Computed values

formula  space group  case  theory  remark  result
initially bare RuO2(110) after substitution of 0.9 O per nm², each by 2 Cl  -  A = 1.18 nm² per surface cell  r2SCAN+rVV10  -  mean net atomic charge (Bader) before modification, surface Ru that gains 1 added Cl neighbours 1.89 e; mean QTAIM (Bader) atomic charge of surface Ru in the modified surface, 1 added Cl attached 1.81 e; mean interatomic distance, prior to modification, along the Ru–O back bonds that stay intact, for surface Ru binding 1 added Cl 1.969 Å; final mean length of surviving Ru–O back bonds at surface Ru coordinated by 1 added Cl 1.970 Å
RuSi  Pm-3m, no. 221  Si self-interstitial, Si-Si dumbbell on the Si site, approximately along ⟨02-1⟩  PBEsol + dilute-defect thermodynamics with r2SCAN vibrations  not checked against measurements  lg c_d at thermal equilibrium, 400 °C, stoichiometric material, c_d per lattice site -45.5; log10 of the equilibrium defect concentration per lattice site at 400 °C with 0.2 at.% excess Ru -48.7; log10 of the equilibrium defect concentration per lattice site at 400 °C with 0.2 at.% excess Si -42.2
gaseous Ti(vinyl)Cl3⁻  -  doublet, anion of: trichloro(vinyl)titanium  ωB97X-D3(BJ)  -  charge on the Ti atom from Hirshfeld population analysis (HPA) 0.30 e; sum of Hirshfeld atomic charges over the vinyl group -0.34 e; lowest net atomic charge on Cl from Hirshfeld population analysis -0.33 e; most positive chlorine Hirshfeld atomic charge -0.30 e; unpaired spin population on titanium from Hirshfeld analysis 0.88; Hirshfeld spin population on the ethenyl ligand 0.04
a single Cu adatom at a B step (with a triangular microfacet), with Co in every second site of its edge, of Cu(111)  -  -  transition-state theory on PBEsol  the same calculation in r2SCAN+rVV10 missed its lab check on barriers; the added element's arrangement is assumed; only a scale, as the barrier is under 3 kT  per-path rate constant for adatom hopping on the terrace at 25 °C 1.7e+11 s⁻¹; per-path rate constant for adatom hopping on the terrace at 100 °C 2.8e+11 s⁻¹; per-path rate constant for adatom hopping on the terrace at 250 °C 5e+11 s⁻¹; per-path rate constant for adatom hopping on the terrace at 400 °C 6.8e+11 s⁻¹
alpha-quartz SiO2  P3221, no. 154  substitutional Al impurity at the Si site, spin magnetic moments of 1 and 0 μB in charge states 0 and -1, respectively  HSE06  -  mass-weighted displacement ΔQ between charge states 0 and -1 2.08 amu^½ Å; maximum atomic displacement between charge states 0 and -1 0.18 Å
amorphous InGaZnO4 with 6.9 OH/nm²  -  band of the O-H stretch of OH bonded to two Zn (the higher in wavenumber of 2 such; one mode per cell), A_cell = 1.2 nm²  r2SCAN+rVV10  such values missed their lab check in r2SCAN+rVV10; one small patch, and a learned potential made the glass  ω_harm 3808 1/cm; anharmonic frequency (Morse estimate) 3620 1/cm; vibrational wavenumber in the harmonic approximation with hydrogen exchanged for deuterium 2772 1/cm
free pair of neutral nickel and technetium atoms  -  collision: head-on, energy: CM frame, electronic state: lowest found  scalar-relativistic LDA  not checked against measurements  distance of closest approach at 1000 eV 0.602 Å; distance of closest approach at 3000 eV 0.4261 Å
silicon (100) surface in the 2×1 reconstruction with one hydrogen atom bonded to each dimer atom  -  F atom (bonded to Si of the surface; one of 2 alike) of reacted NF3 (split into FN (on Si) and 2 × F (on Si)), θ = 0.85 nm⁻²  PBEsol ΔSCF on r2SCAN+rVV10 geometries  other products may be lower  E_B(F 1s) (adsorbate-free surface E_vac = 0, calibrated to one experimental line) 690.87 eV